Simulation summary

* Pd2PtBi2 (space group R-3m): r²SCAN Bi 6p electron count per atom (filled states) 3.0, EF-referenced center of mass of the occupied Bi 6p partial DOS -3.57 eV